Ti₂HfBi (space group P4/mmm, #123); PET-OMat-S (machine-learned potential); bulk elastic modulus: 99 GPa
NaCdP (space group F-43m); PBEsol; bulk elastic modulus: 51 GPa
Cs₂CdZnF₆ (space group Fm3̄m, #225); GAM; bulk elastic modulus: 59 GPa
CrCuTe₄ (space group P2/m, #10); PET-OMat-S (machine-learned potential); bulk elastic modulus: 24 GPa